DFT results

| crystal | symmetry | system | method | remark | result |
|---|---|---|---|---|---|
| tetragonal TaPt9Cu2 | No. 123 | neutral Cu vacancy defect, 24-atom host supercell | SOGGA | - | density of states within about 0.4 eV of the Fermi level 0.892 states/eV per atom |
| trigonal PtPd3Te8 | No. 164 | (10-10) surface plane, t_film = 10.5 Å | TM | doubtful: it includes the strain energy of another functional's geometry | surface energy 0.66 J/m2 |
| monoclinic Ca5As4P4 | No. 12 | (010) surface plane, t_film = 6.0 Å | r2SCAN+D3(BJ) | - | calculated band gap 1.36 eV |
| tetragonal RhPdBi4 | No. 123 | - | PET-MAD-S 1.6 (machine-learned potential) | - | bulk modulus 77 GPa |
| trigonal UCu2P2 | No. 164 | (11-20) surface plane, t_film = 3.8 Å | r2SCAN | - | net moment 0.44 μB/atom |
| HfTi4MoN6 | C2/m | neutral Hf-on-Ti antisite (site 2 of 2), 36-atom cell | HSE06 | - | density of states within about 0.4 eV of the Fermi level 0.279 states/eV per atom |
| cubic HfAu2Zn | No. 225 | (110) surface plane, t_film = 9.2 Å | r2SCAN+SOC | - | work function 4.59 eV |
| rhombohedral Nb2AuC | No. 166 | substitutional Cu impurity at the Au site, 1 of 7 replaced | r2SCAN+D3(BJ)-ATM | - | density of states within about 0.4 eV of the Fermi level 0.498 states/eV per atom |